Simulation summary

[Sc(NO$_3$)(H$_2$O)$_5$]2+ in water, pentagonal bipyramidal, singlet, ligand bound by 2 O; ligand, in any protonation state: nitrate by ωB97M-V/SMD//B3LYP-D4 with no outer waters → IAO charge on Sc 1.51 e, partial charge of the coordinated NO$_3$ group in the intrinsic atomic orbital basis -0.60 e, mean q$_{IAO}$ per H₂O ligand 0.22 e, most positive IAO partial charge among the hydrogen atoms 0.452 e